| Compound | Space group | System | lab value | Method | Remark | Result |
|---|---|---|---|---|---|---|
| Sc | Im-3m | - | - | PBEsol | - | density of states within about 0.2 eV of the Fermi level 2.524 states/eV per atom; mean Fermi velocity 2.335 10⁵ m/s; energy relative to the hcp structure 111.2 meV/atom |
| ordered Hf0.75Ti0.25O2 | Cmmm | - | - | PBEsol | - | formation energy -3.4 eV per atom |
| Ruddlesden-Popper ZrSr2O4 | - | -2.4% uniaxial strain along [001], other dimensions held | - | LDA | - | energy relative to the unstrained cell 7.766 meV/atom; uniaxial stress, positive in tension -6.856 GPa |
| TiZrBa2O6 | P4/mmm | - | - | PET-MAD-S 1.6 (machine-learned potential) | - | volume 14 Å³ per atom |
| CuCo3 | I4/mmm | -1.6% biaxial strain in the (110) plane | - | PBEsol | doubtful | energy relative to the unstrained cell 7.278 meV/atom |
| AlBiGa2O6 | Cm | - | - | PBEsol | - | lowest optical phonon at the zone centre (negative if imaginary) 67.48 cm⁻¹ |
| NbPb2ScO6 | Amm2 | -4.5% biaxial strain in the (100) plane, other dimensions held | - | PBE | doubtful | mean electron effective mass 1.06 electron masses |
| MnCuMg14O16 | P4/mmm | - | - | PBEsol | - | lattice constant a 8.465 Å; lattice constant c 4.196 Å; density 3.947 g/cm³; mean distance to the nearest neighbour 2.083 Å |
| Sn2MgCd3O8 | Pm | - | - | PBE0@PBE | - | calculated band gap 3.1 eV |
| InBPSb | Pmm2 | - | - | PBE | - | density 5.251 g/cm³; mean distance to the nearest neighbour 2.223 Å; lattice constant a 3.264 Å; lattice constant b 4.030 Å; lattice constant c 6.691 Å; mean distance from the B site to its 4 nearest neighbours 2.168 Å |
| ordered Ta0.2Nb0.8N | C2/m | at 15 GPa | - | PBEsol | - | volume 10 Å³ per atom |
| GeSiN2O | Cm | -2.4% biaxial strain in the (001) plane | - | PET-MAD-S 1.6 (machine-learned potential) | - | energy relative to the unstrained cell 13.53 meV/atom; mean in-plane stress, positive in tension -7.187 GPa |
| Al4GaP4As | R3m | at 6 GPa | - | PBEsol | - | mean electron effective mass 0.31 electron masses |
| Sn6Ti6Sc | P6/mmm | - | - | PBE | - | volume 21 Å³ per atom |
| AlB6N4P3 | Cm | - | - | GFN1-xTB (tight binding) | without LO-TO splitting | highest zone-center phonon frequency 1030 cm⁻¹ |
| fcc Rh | - | - | bulk modulus 270 GPa (fcc) | r2SCAN+rVV10 | - | bulk modulus 293 GPa |